First-principles data

With PBEsol, we obtain for a titanium-on-tantalum substitution in Al4 Ir5 Ta1 (space group P4/mmm) (1/4 substitution) (remark: doubtful) a substitutional energy of -0.2 eV.